DFT results

We ran transition-state theory on HSE06-D3(BJ)//r2SCAN+rVV10 on the reaction Mo(C6H6)* + H2 → Mo(H2)* + C6H6 (with the co-reactant's H-H bond parted) on amorphous Al2O3 (7.2 OH/nm²) after the reaction Mo(C6H6)2 → Mo(C6H6)* + C6H6 (1.11 nm² surface unit cell, gas-phase pressure of 10 Pa) (remark: not checked against measurements; an upper limit; its electronic state is in doubt; one patch of a glass that a learned potential made; the adsorbed product is no minimum; the precursor's own reaction is doubtful; the slab has a lower form) and found that its −k_B d ln k_des/d(1/T) of the gaseous product at 250 °C is 0.75 eV and its log10(k_des/s⁻¹) of the gaseous product at 250 °C is 8.1. We ran transition-state theory on rev-vdW-DF2//r2SCAN+rVV10 on the reaction O-H* + Hf(NMe2)4 → O-Hf(NMe2)3* + HNMe2 (Hf(NMe2)4 = tetrakis(dimethylamido)hafnium) at a full inhibitor layer of bis(dimethylamino)dimethylsilane (bound by SiMe2(NMe2)2 + H* → SiC4H12N* + C2H7N; 0.7 per nm²) on model SiOCH: methylated a-SiO2, 2.8 Si-CH3 nm⁻², 1.4 OH nm⁻² (1.45 nm² surface unit cell, gas-phase pressure of 10 Pa) (remark: not checked against measurements; one patch of a glass that a learned potential made; the slab may have a lower form; with estimated vibrations) and found that its −k_B d ln k_des/d(1/T) of the gaseous product at 250 °C is 0.54 eV and its log10(k_des/s⁻¹) of the gaseous product at 250 °C is 12.5. We ran transition-state theory on HSE06-D3(BJ)//r2SCAN+rVV10 on the reaction O-H* + HfCl4 → O-HfCl3* + HCl at a full inhibitor layer of hexanethiol (bound by HexSH + OH* → C6H13S* + H2O; 4.2 per nm²), less one molecule per cell, on a-HfO2 slab with 6.7 surface OH per nm² (1.19 nm² surface unit cell, gas-phase pressure of 10 Pa) (remark: not checked against measurements; one patch of a glass that a learned potential made; the separated products may be too high; with estimated vibrations) and found that its −k_B d ln k_des/d(1/T) of the gaseous product at 250 °C is 0.18 eV and its log10(k_des/s⁻¹) of the gaseous product at 250 °C is 12.5. We ran transition-state theory on r2SCAN+rVV10 on the reaction C5H13O3Si* + H* → C5H14O3Si at a full inhibitor layer of trimethoxy(propyl)silane (bound by Si(nPr)(OMe)3 + H* → SiC5H13O2* + CH4O; 1.6 per nm²) on a-Ta2O5 slab with 4.7 surface OH per nm² (in-plane cell area 1.27 nm²) (remark: this method missed its lab check on layers' densities and losses; one patch of a glass that a learned potential made; other bonds change too; the slab has a lower form) and found that its −k_B d ln k_des/d(1/T) of the gaseous product at 250 °C is 1.74 eV, its log10 of the attempt frequency for desorption of the volatile product in s⁻¹ at 250 °C is 21.2 and its log10(k_des/s⁻¹) of the gaseous product at 250 °C is 4.4. We ran transition-state theory on ωB97M-V//r2SCAN+rVV10 on the reaction Si-H* + HfCl4 → Si-Cl* + HfHCl3 on β-Si3N4(0001) with 6.0 Si-H/nm² and 6.0 NH/nm² (1.50 nm² surface unit cell, gas-phase pressure of 10 Pa) (remark: not checked against measurements) and found that its −k_B d ln k_des/d(1/T) of the gaseous product at 250 °C is 0.72 eV and its log10(k_des/s⁻¹) of the gaseous product at 250 °C is 10.6. We ran transition-state theory on rev-vdW-DF2//r2SCAN+rVV10 on the reaction OH* + EtOH → OEt* + H2O (EtOH = ethanol) on monoclinic ZrO2(-111), hydroxylated (4.5 bridging OH per nm²) (1.33 nm² surface unit cell, gas-phase pressure of 10 Pa) (remark: not checked against measurements; an upper limit) and found that its −k_B d ln k_des/d(1/T) of the gaseous product at 250 °C is 1.09 eV and its log10(k_des/s⁻¹) of the gaseous product at 250 °C is 6.4. We ran transition-state theory on optB88-vdW//r2SCAN+rVV10 on the reaction O-H* + HfCl4 → O-HfCl3* + HCl at a full inhibitor layer of butanethiol (bound by BuSH + OH* → C4H9S* + H2O; 2.7 per nm²) on a-TiO2 slab with 4.1 surface OH per nm² (1.46 nm² surface unit cell, gas-phase pressure of 10 Pa) (remark: not checked against measurements; one patch of a glass that a learned potential made; with estimated vibrations) and found that its −k_B d ln k_des/d(1/T) of the gaseous product at 250 °C is 0.56 eV and its log10(k_des/s⁻¹) of the gaseous product at 250 °C is 10.4.